Calculations on YIn$_{2}$AlN$_{4}$ (yttrium indium aluminum nitride) [No. 6] with DFT-PBEsol yield a hole effective mass m$_{h}$* harmonically averaged over directions of 1.520 m_e.
With DFT-PBEsol, we obtain for Ba2BiTaS6 [Fm-3m] a hole effective mass m$_{h}$* harmonically averaged over directions of 0.569 m_e.
With DFT-PBEsol, we obtain for Na2HgI4 [I-4] (-1% biaxial strain in the (001) plane) a hole effective mass m$_{h}$* harmonically averaged over directions of 0.862 m_e, an energy relative to the unstrained structure of 0.181 meV/atom and a mean in-plane normal stress in the tension-positive convention of -0.074 GPa.
With DFT-PBE, we obtain for ScBa$_{2}$TaO$_{6}$ (scandium barium tantalum oxide) [No. 25] (remark: doubtful) a hole effective mass m$_{h}$* harmonically averaged over directions of 1.726 m_e.
Calculations on SiO$_{2}$ [No. 46] (biaxially strained by -1% in the (001) plane) with WC (remark: doubtful) yield a hole effective mass m$_{h}$* harmonically averaged over directions of 3.617 m_e.
Calculations on AsNbO$_{4}$ [No. 33] (+1.6% [001] uniaxial strain) with GLLB-SC (remark: doubtful) yield a hole effective mass m$_{h}$* harmonically averaged over directions of 4.496 m_e.
Calculations on Li$_{2}$ZrMoO$_{6}$ (lithium zirconium molybdenum oxide) [No. 146] (at 7.5 GPa) with DFT-PBE (remark: doubtful) yield a hole effective mass m$_{h}$* harmonically averaged over directions of 2.050 m_e.
Calculations on zinc-blende CdSe with DFT (LDA) yield a hole effective mass m$_{h}$* harmonically averaged over directions of 0.111 m_e, a VRH shear modulus G of 16.46 GPa, a Young's modulus (Voigt–Reuss–Hill average) of 45.11 GPa, a second-order elastic constant C$_{11}$ of 70.37 GPa and a second-order elastic constant C$_{12}$ of 51.74 GPa. Experimentally, CdSe (F-43m) has a Young's modulus of 53 GPa (film, on GaSb (211)B substrate, nanoindentation). Experimentally, CdSe (P63mc) has a hole mass of 0.6 m_e (density-of-states) and a shear modulus of 15.3 GPa.
With DFT-PBEsol, we obtain for M'-type YTaO$_{4}$ ((001) plane strained biaxially by -3.6%, remaining dimensions unchanged) a hole effective mass m$_{h}$* harmonically averaged over directions of 1.892 m_e and a mean in-plane normal stress in the tension-positive convention of -15.74 GPa.
With r2SCAN+D3(BJ), we obtain for Mg$_{2}$CdZnSe$_{4}$ (magnesium cadmium zinc selenide) [No. 6] a hole effective mass m$_{h}$* harmonically averaged over directions of 0.456 m_e.
Calculations on In$_{2}$NbSbO$_{8}$ [No. 8] with optB88-vdW (remark: doubtful) yield a hole effective mass m$_{h}$* harmonically averaged over directions of 5.992 m_e.
With DFT-PBE, we obtain for CdHfO3 [R32] a hole effective mass m$_{h}$* harmonically averaged over directions of 1.562 m_e.
With optB88-vdW, we obtain for ZrCl$_{4}$ (zirconium chloride) [No. 13] (remark: doubtful) a hole effective mass m$_{h}$* harmonically averaged over directions of 1.763 m_e.
With DFT-PBE, we obtain for Hf3ZrO8 [Pmm2] (+2.4% biaxial strain in the (100) plane) (remark: doubtful) a hole effective mass m$_{h}$* harmonically averaged over directions of 1.335 m_e.
With DFT-PBE, we obtain for a two-dimensional (2D) nanosheet of GeSe a hole effective mass m$_{h}$* harmonically averaged over directions of 0.287 m_e.
With DFT-PBE, we obtain for Y$_{2}$GeSiO$_{7}$ [No. 8] (remark: doubtful) a hole effective mass m$_{h}$* harmonically averaged over directions of 3.106 m_e.
Calculations on cubic perovskite PbZrO$_{3}$ with DFT-PBEsol (remark: doubtful) yield a hole effective mass m$_{h}$* harmonically averaged over directions of 1.563 m_e.
With DFT-PBE, we obtain for GeZr$_{2}$O$_{6}$ [No. 5] (remark: doubtful) a hole effective mass m$_{h}$* harmonically averaged over directions of 3.593 m_e.
Calculations on Zr$_{4}$GeO$_{10}$ [No. 71] with DFT-PBEsol (remark: doubtful) yield a hole effective mass m$_{h}$* harmonically averaged over directions of 0.900 m_e.
Calculations on MgZnO$_{2}$ (magnesium zinc oxide) [No. 6] (sheared by +1.5% between the [001] and [010] axes) with GLLB-SC (remark: doubtful) yield a hole effective mass m$_{h}$* harmonically averaged over directions of 1.003 m_e.
With PBE+D3(BJ), we obtain for MgInSe$_{2}$I [No. 10] (remark: doubtful) a hole effective mass m$_{h}$* harmonically averaged over directions of 0.628 m_e.
Calculations on Sc$_{2}$Al$_{3}$BN$_{6}$ [No. 8] with DFT-PBEsol yield a hole effective mass m$_{h}$* harmonically averaged over directions of 3.994 m_e.
Calculations on a sheet of GeSSe (on the lattice of SnSSe) with DFT-PBE (remark: doubtful) yield a hole effective mass m$_{h}$* harmonically averaged over directions of 1.615 m_e.
Calculations on Na3VAs2Cl2 [Fmm2] (at 2 GPa) with vdW-DF-cx (remark: doubtful: the gap is so narrow that the bands may be inverted) yield a hole effective mass m$_{h}$* harmonically averaged over directions of 0.374 m_e.